When TaRe in No. 65 is calculated with r2SCAN meta-GGA, the theoretical density is 18.88 g cm⁻³, the E_compound − E_competing phases is 253 meV atom⁻¹, the energy of cohesion is 8.00 eV atom⁻¹ and the electronic DOS g(E_F) is 0.46 per eV per atom.

We ran r2SCAN meta-GGA on Zn4In2O7 in P63/mmc and found that its E_form is -1.64 eV atom⁻¹.

We ran r2SCAN meta-GGA on the (114) Ba3Au8 surface in No. 71 and found that its H adsorption energy (r2SCAN) is 0.03 eV, its O adsorption energy (r2SCAN) is 0.35 eV and its difference in adsorption energies (H minus O) at the r²SCAN level is -0.32 eV.

We ran r2SCAN+rVV10 on Ag2CdIn2Sn in Fmm2 and found that its E_form is 0.00 eV atom⁻¹.

When Na on Mg's site in MgO2 in Pa-3 is calculated with r2SCAN, against HSE06's band edges, the acceptor level position above E_v is 2.15 eV, the min(E_T − E_V, E_C − E_T) for the deepest defect level is 2.15 eV, the defect luminescence band maximum is 2.76 eV and the defect capture barrier E_b (classical) is 1.32 eV.

When Ca4OsN4 in No. 2 is calculated with r2SCAN meta-GGA, the magnetization M is 0.00 μ_B/atom.

We ran r2SCAN meta-GGA on NdCo2B2 in No. 139 and found that its theoretical density is 7.45 g cm⁻³, its E_compound − E_competing phases is -60 meV atom⁻¹ and its electronic DOS g(E_F) is 0.36 per eV per atom.

We ran r2SCAN+rVV10 on Nb3Ge2 in No. 127 and found that its theoretical density is 8.48 g cm⁻³, its E_compound − E_competing phases is 42 meV atom⁻¹, its energy of cohesion is 6.21 eV atom⁻¹ and its electronic DOS g(E_F) is 0.61 per eV per atom.